| formula | system | theory | remark | result |
|---|---|---|---|---|
| reaction of the OH⁻ anion with WO2(OH)–OWO2OH (model compound for WO3) that cleaves the W–O linkage in water | with 6 extra water molecules treated explicitly, 1 mol L⁻¹ etchant, via hydrolysis | PBE0-D3(BJ)/SMD//B3LYP-D4 | this method missed its lab check; the metal has fewer neighbors than in many solids, so may react far more easily than its film; the metal may hold too few waters; ωB97M-V's barriers on metals are below measured ones; forms with a further bridge, which can be much lower, were left out | Gibbs free energy barrier at 25 °C (largest rise from the reactants or any preceding minimum) 44.3 kJ mol⁻¹; log10 of the Eyring rate constant per bond (s⁻¹) at 25 °C and 1 M etchant 5.0 |
| dissociation step *WO2(C2H5)Cl → *WO2Cl + *C2H5 on the (110) facet of W | - | RPBE//rev-vdW-DF2 | - | activation energy (E_a) relative to the adsorbed reactant state 0.86 eV |